Simulation summary

CdHg₄Se₈Zn₃ (space group P3m1), on the lattice of CdHg4Zn3S8; r²SCAN; calculated smallest direct gap 0.152 eV